Simulation summary

UCeSb2 (space group Fd-3m) was studied in DFT-r2SCAN, where its density equals 7.88 g/cm³, its energy above competing phases equals 16 meV/atom, its cohesive energy equals 4.69 eV/atom and its states at Fermi level equals 0.30 per eV per atom.
Within r2SCAN+rVV10, CaCs4H4S (space group I4/m) is found to have a net moment of 0.0 μB/atom.
Al6Hg3Ge2SiAs12 (space group I222) was studied in r2SCAN+rVV10, where its density equals 5.40 g/cm³, its energy above competing phases equals 32 meV/atom and its cohesive energy equals 3.40 eV/atom.
aurous iodide (space group P3221) was studied in HSE06+D3, where its calculated band gap equals 2.6 eV.
Within DFT-HSE06, CsGa4O4H3F8 (space group P1) is found to have a calculated least direct gap of 5.51 eV and a calculated band gap with spin-orbit coupling of 5.51 eV.
Within DFT-HSE06, WCuLaKO6 (space group P21/m) is found to have a calculated band gap of 3.8 eV.
Within DFT-r2SCAN, WBa3Rb5Sb3O16 (space group P1) is found to have a net moment of 0.0 μB/atom.
Within r2SCAN+U, the (10-10) surface of 2H-barium nickel trioxide (spin polarization neglected) is found to have an ionization energy of 4.2 eV.
InCuCoNb (space group F-43m) was studied in DFT-HSE06, where its calculated band gap equals 0.0 eV.
Ca2Cd15Al2Si6O32 (space group P-1) was studied in DFT-r2SCAN, where its density equals 5.47 g/cm³.
Os2PaSi2 (space group I4/mmm) was studied in DFT-r2SCAN, where its calculated band gap equals 0.0 eV.
Na15Ag(CN2)8 (space group Cm) was studied in DFT-HSE06, where its calculated band gap with spin-orbit coupling equals 3.88 eV.
Within r2SCAN+rVV10, the neutral point defect V_Ga in chalcopyrite GaInAs2 (in the gallium-rich limit) is found to have a defect formation energy of 3.6 eV.
Within DFT-r2SCAN, Cu2HfSi2 (space group Cmcm) is found to have a net moment of 0.0 μB/atom.
ZnCd2HgTe4 (space group P-4m2) was studied in r2SCAN+rVV10, where its energy of formation equals -0.4 eV/atom.
The (0001) surface of AlRe3Ti2 (space group P63/mmc) was studied in DFT-r2SCAN, where its work function equals 4.0 eV.